crystal & space group & case & measured & functional & remark & result \\
\hline
PbCd₃S₄ & I-42m & - & - & PBEsol & - & hole mass (harmonic mean over directions) 1.016 m_e; shear modulus (Hill average) 7.02 GPa; Young's modulus (Hill average) 20.19 GPa; elastic constant C11 64.42 GPa; elastic constant C12 49.96 GPa; elastic constant C13 49.57 GPa \\
Hg₃SnSeTe₃ & P4/mmm & - & - & PBEsol & - & density of states within about 0.2 eV of the Fermi level 0.425 states/eV per atom; shear modulus (Hill average) 21.42 GPa; Young's modulus (Hill average) 57.03 GPa; elastic constant C11 80.27 GPa; elastic constant C12 47.83 GPa; elastic constant C13 35.98 GPa \\
LaY4LiS8 & I-4 & - & - & MACE-MPA-0 (machine-learned potential) & - & volume 21.2 Å³/atom \\
Li₃WO₃F₃ & R3 & - & - & r2SCAN & - & static permittivity 10.0 \\
SrCuBi & I4₁md & - & - & r2SCAN & - & density of states within about 0.2 eV of the Fermi level 0.200 states/eV per atom \\
Cu₂Te (copper(I) telluride) & P6₃/mmc & - & Cu2Te (hexagonal, P6/mmm): density 7.27 g/cm³ & r2SCAN & - & density 7.280 g/cm³; mean distance to the nearest neighbour 2.474 Å; lattice constant a 4.215 Å; lattice constant c 7.549 Å; mean distance from the Cu site to its 8 nearest neighbours 2.686 Å \\
chalcostibite CuSbS2 & Pnma & +3% uniaxial strain along [100] & - & r²SCAN+rVV10 & - & energy relative to the unstrained cell 5.758 meV/atom; uniaxial stress, positive in tension 2.962 GPa \\
B19 WIr & Pmma & -2.25% biaxial strain in the (010) plane, other dimensions held & - & PBEsol & without LO-TO splitting & top optical phonon 216 cm-1 \\
WRu₅ & P-62m & - & - & r2SCAN & - & density of states within about 0.2 eV of the Fermi level 0.743 states/eV per atom \\
Sc3SeS2 & Immm & - & - & LDA & without LO-TO splitting & top optical phonon 350 cm-1 \\
MoP₂ (molybdenum diphosphide) & Cmc2₁ & biaxially strained by +1% in the (100) plane & - & PBEsol & - & volume 14.6 Å³/atom \\
ordered In₀.₂₅Al₀.₇₅P₀.₅Sb₀.₅ & R3m & - & - & PET-OMAD-S (machine-learned potential) & without LO-TO splitting & top optical phonon 418 cm-1 \\
Na₂RbPS₄ & I-42m & - & - & PBEsol & - & hole mass (harmonic mean over directions) 1.919 m_e; shear modulus (Hill average) 9.69 GPa; Young's modulus (Hill average) 25.64 GPa; elastic constant C11 51.22 GPa; elastic constant C12 17.24 GPa \\
CS2 & R-3c & at 8 GPa & - & r²SCAN+D3(BJ) & - & lowest optical phonon at the zone centre (negative if imaginary) 40.48 cm⁻¹ \\
Zn5STe4 & R3m & +1.12% shear strain between [11-20] and [0001] & - & PBEsol & without LO-TO splitting & top optical phonon 304 cm-1 \\
ordered Si₂.₅Ge₀.₅C₂ & Cm & - & - & PET-OMAD-S (machine-learned potential) & - & volume 11.9 Å³/atom \\
TaNbMo6 & P4/mmm & +2% biaxial strain in the (100) plane & - & PBEsol & - & lowest optical phonon at the zone centre (negative if imaginary) 121.6 cm⁻¹ \\
NbAl & P213 & - & - & r2SCAN & - & volume 17.3 Å³/atom \\
Cu₃Sc₃SiSe₈ & P-4 & - & - & r2SCAN & - & mean electron mass 0.64 m_e \\
CdMgS2 & R3m & - & - & MACE-MPA-0 (machine-learned potential) & without LO-TO splitting & top optical phonon 360 cm-1 \\
KAsF₄ & C2 & - & - & PET-MAD-S 1.6 (machine-learned potential) & - & volume 17.0 Å³/atom \\
K2LiSb & F-43m & - & - & vdW-DF-cx & - & computed band gap 1.20 eV \\
HfV₂Rh₉ & P-3m1 & biaxially strained by +0.8% in the (0001) plane & - & r2SCAN & - & lattice constant a 5.452 Å; lattice constant c 6.587 Å; density 11.81 g/cm³; mean distance to the nearest neighbour 2.661 Å; shortest distance from V to its first shell of neighbours 2.659 Å; longest distance from V to its first shell of neighbours 2.727 Å \\
Cd₂ThS₄ & Cmmm & same cell size and shape as Ca₂ThS₄ & - & r2SCAN & without LO-TO splitting & top optical phonon 279 cm-1 \\